Calculated properties

dissociation of adsorbed H2 into 2 H adatoms on Ir(111) at a Cp coverage of 1.2 nm⁻², surface cell area 1.61 nm² / rev-vdW-DF2 (remark: this method missed its lab check on clean surfaces' barriers; the saddle is mainly another motion than the bond's breaking) / activation barrier from the adsorbed reactant 0.17 eV / reverse activation barrier from the separately adsorbed products 1.03 eV / energy of the transition state relative to the gas-phase reactant 0.08 eV
Mo(C6H6)2* → Mo(cyclo[CCHCHCHCHCH])(C6H6)* + H* on NH-precovered Mo(321) (10.8 NH/nm²), surface cell area 1.67 nm² / r²SCAN+rVV10//rev-vdW-DF2 (remark: the same calculation in rev-vdW-DF2 missed its lab check on clean surfaces' barriers; an adsorbed state may be short-lived; it may split as it lands) / activation barrier from the adsorbed reactant 0.65 eV
CH3OH* → CH3O* + H* on Ru(10-15) at a DMPD precoverage of 1.2 nm⁻², 1.69 nm² cell, dmpd: 2,4-dimethylpentadienyl / optB88-vdW//rev-vdW-DF2 (remark: the same calculation in rev-vdW-DF2 missed its lab check on clean surfaces' barriers) / activation barrier from the adsorbed reactant 0.47 eV / reverse activation barrier from the separately adsorbed products 1.26 eV
the reaction Al(CH3)Cl2* → Al(CH3)Cl* + Cl* on Rh(100) / optB88-vdW//rev-vdW-DF2 (remark: the same calculation in rev-vdW-DF2 missed its lab check) / activation barrier from the adsorbed reactant 0.11 eV / energy of the transition state relative to the gas-phase reactant -2.22 eV